Computed values

* RuTl3Br7 [P1]: r2SCAN+rVV10 nearest neighbours (Ru–Br) 2.42 Å, nearest neighbours (Tl–Br) 3.19 Å